First-principles data

DFT-r2SCAN predicts that Ba4PbBi2 (I-42d) has a volumetric mass density of 6.33 g/cc, a formation energy ΔEcp relative to the most competing phases of 82 meV per atom, a cohesive energy of the solid of 3.20 eV atom⁻¹ and a total DOS at the Fermi energy of 0.23 per eV per atom.
DFT-PBE predicts that Ac2O2Se (I4/mmm) has a volumetric mass density of 8.14 g/cc, a formation energy ΔEcp relative to the most competing phases of 5 meV per atom and a cohesive energy of the solid of 6.28 eV atom⁻¹.
r2SCAN+D4 predicts that SiICl2 (C2/m) has a volumetric mass density of 2.64 g/cc and a formation energy ΔEcp relative to the most competing phases of 39 meV per atom.
r2SCAN+rVV10 predicts that I2O5 (P21/c) has a volumetric mass density of 5.30 g/cc, a formation energy ΔEcp relative to the most competing phases of -59 meV per atom and a cohesive energy of the solid of 2.74 eV atom⁻¹. When it is measured, the density is 4.98 g/cm³ (298 K).